With rev-vdW-DF2, we obtain for In substituting for Ga in free-standing monolayer GaSe (remark: not checked against measurements) a formation energy when neutral (from solid In and solid Ga) of 0.27 eV. With r2SCAN+rVV10, we obtain for Ge_Sn in free-standing monolayer 1T-SnS$_2$ (remark: not checked against measurements) a formation energy when neutral (from diamond-structure Ge and α-Sn) of 0.90 eV. With r2SCAN+rVV10, we obtain for isolated Ni adatom on an unsupported 1T-HfSe$_2$ monolayer (remark: not checked against measurements) a formation energy when neutral (from fcc Ni) of 0.83 eV. With HSE06, we obtain for Ti on W's site beside an adatom of H in free-standing monolayer 2H-WS2 (remark: the same atoms are lower as another defect; a lower bound, as the guest's own compounds aren't counted; not checked against measurements) a formation energy when neutral (W-rich, with Ti from hcp Ti and H from H2 gas) of -0.04 eV and a formation energy when neutral (S-rich, with Ti from hcp Ti and H from H2 gas) of -2.78 eV. Calculations on O on S's site in free-standing monolayer 1T-HfS2 with rev-vdW-DF2 (remark: not checked against measurements) yield a formation energy when neutral (from O2 gas and α-S) of -2.58 eV. Calculations on a single W atom adsorbed on a suspended 2H-MoSe$_2$ monolayer with HSE06 (remark: the same atoms are lower as another defect; not checked against measurements) yield a formation energy when neutral (from bcc W) of 6.01 eV. Calculations on interstitial vanadium inside the layer in free-standing monolayer 2H-MoS2 with HSE06 (remark: the same atoms are lower as another defect; a hybrid suits the metal reservoir poorly; not checked against measurements) yield a formation energy when neutral (from bcc V) of 3.47 eV. Calculations on In on Sn's site in free-standing monolayer SnSe (puckered) with r2SCAN+rVV10 (remark: a lower bound, as the guest's own compounds aren't counted; not checked against measurements) yield a formation energy when neutral (Sn-rich, with In from solid In) of 0.27 eV and a formation energy when neutral (Se-rich, with In from solid In) of -0.38 eV.